Computed values

Within PBEsol on r2SCAN+rVV10 geometries, a free-standing HfO2 slab (parent phase: polar orthorhombic Pca21, orientation: (111), cation layers: 5) (polarization along c, 1 NH2⁻ adsorbed on the positive surface and 1 H⁺ on the negative surface per 45 Å² cell) (remark: not checked against measurements) is found to have a surface energy (mean of both faces, relative to the crystal and free NH3 at 0 K) of 1.07 J/m2, an energy relative to the bulk monoclinic (P21/c) phase and free NH3 at 0 K of 360.1 meV per cation, an energy of the crystal that it was cut from relative to the bulk monoclinic (P21/c) phase of 60.0 meV per cation and an energy change from the bare film (per pair of charges put on the faces, taking up NH3, negative if favorable) of -1.971 eV.

Within LDA on r2SCAN+rVV10 geometries, a free-standing (101) film of 12 cation layers cut from non-polar orthorhombic (Pbcn) Hf0.5Zr0.5O2 (indexed on a 4.9 × 5.7 × 5.2 Å cell, Hf and Zr in alternate planes, bare) (remark: not checked against measurements) is found to have a surface energy (mean of both faces) of 1.61 J/m2, an energy relative to the bulk monoclinic (P21/c) phase of 537.8 meV per cation, an energy of the crystal that it was cut from relative to the bulk monoclinic (P21/c) phase of 194.4 meV per cation and a magnitude of the difference between its faces' vacuum levels of 0.06 eV.

Within HSE06 on r2SCAN+rVV10 geometries, a free-standing ZrO2 slab (parent phase: polar orthorhombic Pca21, orientation: (011), cation layers: 8) (polarization along c, 1 NH2⁻ adsorbed on the positive surface and 1 H⁺ on the negative surface per 38 Å² cell) (remark: not checked against measurements) is found to have a surface energy (mean of both faces, relative to the crystal and free NH3 at 0 K) of 1.19 J/m2, an energy relative to the bulk monoclinic (P21/c) phase and free NH3 at 0 K of 413.9 meV per cation and an energy of the crystal that it was cut from relative to the bulk monoclinic (P21/c) phase of 62.7 meV per cation.

the (102) NiSi surface (#62) (outer planes as cut: Ni/Ni/Si/Ni at depths of 0.0/0.6/1.2/1.3 Å, axes: 5.2 × 3.4 × 5.6 Å) was studied in r2SCAN+rVV10//rev-vdW-DF2 (remark: not checked against measurements), where its surface energy (at mid-range chemical potentials) equals 2.51 J/m2.

Within PBEsol on r2SCAN+rVV10 geometries, a free-standing α-Ga2O3(11-20) slab (corundum, R-3c) with 5 cation layers (bare slab, Miller indices for a 5.0 × 5.0 × 13.4 Å cell) (remark: not checked against measurements) is found to have a surface energy (mean of both faces) of 1.45 J/m2, an energy relative to the bulk β (C2/m) phase of 375.6 meV per cation, an energy of the crystal that it was cut from relative to the bulk β (C2/m) phase of 24.7 meV per cation and a magnitude of the difference between its faces' vacuum levels of 0.01 eV.

Within r2SCAN on r2SCAN+rVV10 geometries, a free-standing (100) film of 6 cation layers cut from rutile (P42/mnm) SnO2 (2×1 cell, with 2 × (O replaced by NH) on each face per 30 Å² cell) (remark: not checked against measurements) is found to have a surface energy (mean of both faces, relative to the crystal and free NH3 and H2O at 0 K) of 1.90 J/m2, an energy relative to the bulk rutile (P42/mnm) phase and free NH3 and H2O at 0 K of 601.7 meV per cation and an energy change from the bare film (per O replaced by NH, taking up NH3 and giving off H2O, negative if favorable) of 0.427 eV.

Within PBEsol, the (5 4 -1) free surface of RuAl (#221) (non-reconstructed, misoriented from the (110) plane) (remark: not checked against measurements) is found to have a surface energy of 2.71 J/m2.

a free-standing (100) film of 3 cation layers cut from body-centred tetragonal (P42/mnm) AlN (bare slab, Miller indices for a 5.3 × 5.3 × 3.1 Å cell) was studied in r2SCAN on r2SCAN+rVV10 geometries (remark: not checked against measurements), where its surface energy (mean of both faces) equals 1.72 J/m2, its energy relative to the bulk wurtzite (P63mc) phase equals 646.9 meV per cation, its energy of the crystal that it was cut from relative to the bulk wurtzite (P63mc) phase equals 63.7 meV per cation and its magnitude of the difference between its faces' vacuum levels equals 0.00 eV.

Within RPBE//rev-vdW-DF2, the (100) Mo3Si surface (#223) (outer planes as cut: Mo/Mo2Si/Mo/Mo2Si at depths of 0.0/1.2/2.4/3.7 Å) (remark: not checked against measurements) is found to have a surface energy (at mid-range chemical potentials) of 2.74 J/m2.

the (210) CoSi surface (#198) (outer planes as cut: CoSi/Co/Si/CoSi at depths of 0.0/0.2/0.3/0.4 Å) was studied in r2SCAN+rVV10//rev-vdW-DF2 (remark: not checked against measurements), where its surface energy equals 2.41 J/m2.

Within rev-vdW-DF2, the (111) surface of RhSi (Pnma) (outer planes as cut: Rh/Rh/Si/Rh at depths of 0.0/0.2/1.1/1.2 Å, axes: 5.6 × 3.1 × 6.4 Å) (remark: not checked against measurements) is found to have a surface energy (at mid-range chemical potentials) of 2.22 J/m2, a surface energy (Si-poor limit) of 2.03 J/m2 and a surface energy (Si-rich limit) of 2.40 J/m2.

Within RPBE//rev-vdW-DF2, the (001) CuAl surface (#12) (outer planes as cut: AlCu/Al/Cu/Cu at depths of 0.0/0.1/1.3/1.4 Å, axes: 12.1 × 4.1 × 6.9 Å) (remark: not checked against measurements) is found to have a surface energy (at mid-range chemical potentials) of 1.03 J/m2.

the (112) WSi2 surface (#139) (outer planes as cut: Si/W/Si/Si at depths of 0.0/0.7/1.3/2.0 Å, axes: 3.2 × 3.2 × 7.9 Å) was studied in r2SCAN+rVV10//rev-vdW-DF2 (remark: not checked against measurements), where its surface energy equals 2.84 J/m2.

a free-standing α-Al2O3(01-12) slab (corundum, R-3c) with 7 cation layers (bare slab, Miller indices for a 4.8 × 4.8 × 13.0 Å cell) was studied in PBEsol on r2SCAN+rVV10 geometries (remark: not checked against measurements), where its surface energy (mean of both faces) equals 2.22 J/m2, its energy relative to the bulk α (corundum, R-3c) phase equals 482.0 meV per cation and its magnitude of the difference between its faces' vacuum levels equals 1.78 eV.

a free-standing slab model of the anatase (I41/amd) TiO2 (001) surface containing 3 cation layers (zero adsorbate coverage) was studied in PBEsol on r2SCAN+rVV10 geometries (remark: not checked against measurements), where its surface energy (mean of both faces) equals 1.10 J/m2 and its magnitude of the difference between its faces' vacuum levels equals 0.00 eV.

the 12-cation-layer free-standing (100) slab of NaCl-type GaN (Fm-3m) (zero adsorbate coverage) was studied in r2SCAN on r2SCAN+rVV10 geometries (remark: not checked against measurements), where its surface energy (mean of both faces) equals 1.09 J/m2, its energy relative to the bulk wurtzite (P63mc) phase equals 1030.6 meV per cation, its energy of the crystal that it was cut from relative to the bulk wurtzite (P63mc) phase equals 929.5 meV per cation and its magnitude of the difference between its faces' vacuum levels equals 0.00 eV.